First-principles data

Compound & Space group & Method & Result \\
\hline
Cs2KNaS2 & Ibam & r2SCAN+rVV10 & shortest Na–S bond length 2.86 Å; shortest K–S bond length 3.08 Å; shortest Cs–S bond length 3.46 Å \\
C11H12BrClN2O2 & P-1 & r2SCAN+rVV10 & shortest H–O bond length 0.98 Å; shortest H–N bond length 1.04 Å; shortest C–H bond length 1.08 Å; shortest C–O bond length 1.22 Å; shortest C–N bond length 1.33 Å; first-neighbor distance r(C–C) 1.36 Å \\
Ni5GeP2 & Immm & r2SCAN & shortest Ni–P bond length 2.18 Å; shortest Ni–Ge bond length 2.52 Å \\
Zr5InSn3 & P63/mcm & r2SCAN & shortest Zr–In bond length 2.89 Å; shortest Zr–Sn bond length 2.96 Å; first-neighbor distance r(Zr–Zr) 2.98 Å \\
Sc2HfIr9 & P4/mmm & r2SCAN & first-neighbor distance r(Ir–Ir) 2.77 Å; shortest Sc–Ir bond length 2.77 Å; shortest Hf–Ir bond length 2.78 Å \\
Fr4NaHg3F12 & Im-3m & r2SCAN & shortest Hg–F bond length 2.19 Å; shortest Na–F bond length 2.40 Å; shortest Fr–F bond length 3.24 Å \\
EuSbO2I & Cmcm & r2SCAN & shortest Sb–O bond length 2.11 Å; shortest Eu–O bond length 2.52 Å; shortest Eu–I bond length 3.40 Å \\
La5Ge4 & Pnma & r2SCAN & first-neighbor distance r(Ge–Ge) 2.69 Å; shortest La–Ge bond length 3.07 Å \\